DFT results

1. MnCdO₂ (R3̄m, No. 166), +1.5% isotropic strain within the (0001) plane: PBE (remark: not the ground state) maximum atom-resolved spin moment 4.413 μB, E_strained − E_unstrained 3.283 meV per atom, mean in-plane normal stress in the tension-positive convention 3.017 GPa, mean Fermi velocity ⟨v_F⟩ 2.402 10⁵ m/s
2. SrEuP2 (P-62m): PBE+U maximum atom-resolved spin moment 6.720 μB